We ran r²SCAN ΔSCF on a metal with a share of the trapped electrons at interstitial H (charge -1; with two electrons trapped on metals) in a-In-Zn-O (cation ratio In:Zn = 2:1) (remark: not checked against measurements; a learned potential made the glass; most sites may ionize in a larger cell; some sites aren't minima in HSE06; most sites include a lasting rearrangement of the glass; most sites are probably less stable than at charge +1) and found that its scatter (1σ) of the core-level In 3d binding-energy shift (over 49 sites where that is In) is 0.28 eV.